PBEsol on rescaled r²SCAN geometries (VASP) gives Tl solute atom at an Si lattice site, coherent TB on (111), in Si in Fd-3m, no. 227 (-1 charge state, referenced to the corresponding site in the bulk) (remark: not checked against measurements) a site energy ΔE in a hexagonal (ABA) stacking environment, 1.2 Å from the central plane of the planar defect of -0.083 eV and an E_seg (cubic stacking, 2.0 Å from the fault midplane) of -0.025 eV.

PBEsol on rescaled r²SCAN geometries (VASP) gives substitutional As on the Si site at the (4,4) quadruple Shockley stacking fault on the (0001) plane in CSi in P63mc, no. 186 (4H polytype, Zhdanov notation read towards the Si face, charge state +1, referenced to its bulk cubic site on the lower-energy side of the polar fault) (remark: not checked against measurements; uncertain by about 0.01 eV from the potential step across the fault) a site energy at 0.9 Å from the fault center toward the anion face (hexagonal stacking) of 0.130 eV, a site energy at 1.6 Å from the fault center toward the cation face (cubic stacking) of 0.122 eV and a site energy at 3.5 Å from the fault center toward the anion face (cubic stacking) of 0.089 eV.

HSE06 on r²SCAN geometries (VASP) gives substitutional Sb on the Ge site at the (111) extrinsic stacking fault in Ge in Fd-3m, no. 227 (0 charge state, dopant plus its carrier as at high doping levels, with respect to its bulk site) (remark: not checked against measurements; the cell has little or no gap) an E_seg (cubic stacking, 1.2 Å from the fault midplane) of -0.018 eV, a site energy ΔE in a hexagonal (ABA) stacking environment, 2.0 Å from the central plane of the planar defect of -0.042 eV and a site energy ΔE in a hexagonal (ABA) stacking environment, 4.5 Å from the central plane of the planar defect of -0.048 eV.

HSE06 on r²SCAN geometries (VASP) predicts that Sc substituting for In at an intrinsic stacking fault (ISF) on (111) in AsIn in F-43m, no. 216 (0 charge state, referenced to the corresponding site in the bulk) (remark: not checked against measurements) has a relative energy of the site with local hexagonal stacking 0.4 Å from the fault midplane on the cation-face side of -0.064 eV and a site energy at 3.1 Å from the fault center toward the anion face (hexagonal stacking) of -0.045 eV.